## Sc2PtIn8 in P4/mmm
r²SCAN results
energy width ΔE of the hyperbolic window: 0.00 eV
mean imaginary part of the interband dielectric function from 800 to 2500 nm: 41

## Nb2RuAu in I4/mmm
r²SCAN results
energy width ΔE of the hyperbolic window: 0.00 eV
mean imaginary part of the interband dielectric function from 800 to 2500 nm: 34

## TiTa₂B₆ in P6/mmm
r²SCAN results
energy width ΔE of the hyperbolic window: 0.00 eV
mean imaginary part of the interband dielectric function from 800 to 2500 nm: 27

## BaCa2MgAg4 in R-3m
r²SCAN results
energy width ΔE of the hyperbolic window: 0.00 eV
mean imaginary part of the interband dielectric function from 800 to 2500 nm: 39